Simulation summary

C4H4N6O2 [P21/c] by r2SCAN+rVV10 → mean Bader basin volume (C) 5.4 Å³, mean Bader basin volume (H) 2.6 Å³, mean Bader basin volume (O) 16.3 Å³, mean Bader basin volume (N) 13.4 Å³